First-principles data

- ordered K₁.₅Na₀.₅FeO₄ [No. 164]: r2SCAN meta-GGA total magnetic moment per atom 0.0 μB per atom
- AlCd₂AgTe₄ [No. 121]: r2SCAN meta-GGA total magnetic moment per atom 0.0 μB per atom
- K2Mg3F8 [C2/m]: r2SCAN meta-GGA total magnetic moment per atom 0.0 μB per atom
- C₂S₇Cl₆ [No. 2]: r2SCAN+D4 total magnetic moment per atom 0.0 μB per atom
- Mo₇La₇O₃₀ [No. 148]: r2SCAN+U (remark: the magnetic order is undecided) total magnetic moment per atom 0.1 μB per atom
- Ca₂SrP₂ [No. 164]: r2SCAN meta-GGA total magnetic moment per atom 0.0 μB per atom
- osarsite (OsAsS) [No. 14]: r2SCAN meta-GGA total magnetic moment per atom 0.0 μB per atom
- Hf5Sn3 [P63/mcm]: r2SCAN meta-GGA total magnetic moment per atom 0.0 μB per atom
- Sc2Mn3Cu9As7 [P-6]: r2SCAN meta-GGA (remark: the magnetic order is undecided) total magnetic moment per atom 0.0 μB per atom
- SnLa₂S₅ [No. 55]: r2SCAN+rVV10 total magnetic moment per atom 0.0 μB per atom
- Al₁₀MgO₁₆ [No. 10]: r2SCAN meta-GGA total magnetic moment per atom 0.0 μB per atom
- Ni₁₃Fe₃ [No. 123]: r2SCAN meta-GGA total magnetic moment per atom 1.2 μB per atom